TaPt₂ (Immm), (001) facet, 12.7 Å film by DFT-HSE06 -> calculated E_gap 0.00 eV
MnFeCoNi (I4̄m2) by MACE-MPA-0 (machine-learned potential) -> formation enthalpy 0.00 eV per atom